First-principles data

Sc2TiGa9 in P4/mmm, neutral Ti-on-Ga antisite (Ti(Ga)) (site 3 of 4), 24-atom cell, from the pure elements
functional: DFT-r2SCAN
formation energy E_f: 0.32 eV

La3Au3Al5Ga in Cm
functional: PET-OMat-S (machine-learned potential)
transverse sound velocity vt of the polycrystalline aggregate: 2.321 km s⁻¹
Debye temperature (elastic): 271.5 K

V5B2C in I4/mcm, vanadium-site Ti (Ti(V)) (8-fold site), 5% Ti
functional: DFT-r2SCAN
a-axis lattice constant: 5.566 Å
c lattice constant: 10.24 Å
average bond length at the dopant site (8 nearest neighbors): 2.389 Å
relative change in mean atomic volume: 0.903 %

In2ScAg2Pd in I4/mmm
functional: DFT-HSE06
density of states within about 0.4 eV of the Fermi energy: 0.217 states/eV per atom